Fe5Ni7 (C2/m) was studied in DFT-PBEsol, where its formation enthalpy equals -0.03 eV atom⁻¹.
Within HSE12s, a neutral Se vacancy (site 2 of 4) in orthorhombic WNb<sub>2</sub>TaSe<sub>8</sub> (#44) (simulation box of 24 atoms) (remark: doubtful: the cell's symmetry or starting geometry may have kept it from a lower structure) is found to have a D(E) averaged from about 0.4 eV below to about 0.4 eV above E<sub>F</sub> of 0.327 states/eV per atom.
Within DFT (LDA), orthorhombic BiYO<sub>2</sub>Se (#63) (remark: doubtful: it includes the strain energy of another functional's geometry) is found to have a formation enthalpy of -2.29 eV atom⁻¹.
Within SevenNet-l3i5 (machine-learned potential), a neutral In vacancy (next to 3 Bi and 9 In) in rhombohedral BiIn<sub>5</sub> (#155) (in the indium-rich limit, using a cell of 24 atoms) is found to have a formation enthalpy of 0.11 eV.
Within DFT-r2SCAN, a neutral Si vacancy (site 6 of 6) in GeSi3C3Sn (P1) (32-atom cell) is found to have a mean outward relaxation of the nearest neighbours around the defect of 0.255 angstrom and a largest atomic shift in the host crystal of 0.279 angstrom.
Within HISS, tetragonal ZnNi<sub>4</sub>Y<sub>2</sub>As<sub>3</sub> (#115) is found to have a D(E) averaged from about 0.4 eV below to about 0.4 eV above E<sub>F</sub> of 0.331 states/eV per atom.
Within DFT (LDA), a (100)-oriented tetragonal TiZrAs surface (#139) (film 3.7 angstroms in thickness) is found to have a WF of 3.92 eV.
monoclinic V<sub>8</sub>NbHf<sub>3</sub> (#8) was studied in r2SCAN+rVV10+SOC, where its D(E) averaged from about 0.4 eV below to about 0.4 eV above E<sub>F</sub> equals 1.728 states/eV per atom.